Simulation summary

We ran DFT-r2SCAN on Ba6Y6RhPd24Zn8 [Amm2] and found that its density is 8.28 g/cm³, its energy above competing phases is 37 meV/atom, its cohesive energy is 4.10 eV/atom and its states at Fermi level is 0.37 per eV per atom.
When cubic BaIr₄Bi₁₂ [Im3̄, no. 204] is calculated with r²SCAN+rVV10, the calculated band gap is 0.00 eV.
We ran DFT-HSE06 on monoclinic YAsP₄ [P2₁/m, no. 11] and found that its calculated band gap is 0.79 eV.
We ran DFT-r2SCAN on the (011̄1) trigonal La₇Ti₈Sb₈AsO₄₈ surface [P3, no. 143] and found that its surface energy is 0.92 J/m2.
We ran DFT-HSE06 on orthorhombic AlF₂ [Imma, no. 74] and found that its calculated least direct gap is 1.77 eV.
When orthorhombic YAlC [Cmcm, no. 63] is calculated with DFT-r2SCAN, the volume is 17.9 Å³/atom.
We ran DFT-r2SCAN on TaW2Mo [Fm-3m] and found that its net magnetic moment is 0.00 μB/atom.
We ran DFT-r2SCAN on the (110) tetragonal CuTiRuO₆ surface [P4₂nm, no. 102] and found that its work function is 6.43 eV.
When rhombohedral Zn₂P₂S₆ [R3̄, no. 148] is calculated with optB86b-vdW, the exfoliation energy is 21.2 meV/Å².
When rhombohedral Ca₁₅ThSn₁₆O₄₈ [R3, no. 146] is calculated with B3LYP, the net magnetic moment is 0.00 μB/atom.
We ran r²SCAN+rVV10 on the (100) surface of InAlSb2 [P-4m2] and found that its surface energy is 0.65 J/m2.
We ran DFT-r2SCAN on tetragonal CuGaSi₂P₄ [I4̄, no. 82] and found that its formation energy is -0.35 eV/atom.
We ran DFT-r2SCAN on orthorhombic Th₃Te [Pbcm, no. 57] (spin polarization neglected) and found that its volume is 32.8 Å³/atom.
We ran r²SCAN, with a core hole on monoclinic Cu₂ScInO₄ [P2/m, no. 10] (element: In) and found that its mean In 3d5/2 binding energy with a core hole is 444.12 eV and its range of the In 3d5/2 binding energies over the sites is 0.00 eV.
We ran DFT-r2SCAN on tetragonal IrPd₂Al₂Bi [I4/mmm, no. 139] and found that its volume is 17.2 Å³/atom.
We ran DFT-r2SCAN on the (10-17) surface of AgAuAl2O4 [R-3m] and found that its surface energy is 1.17 J/m2.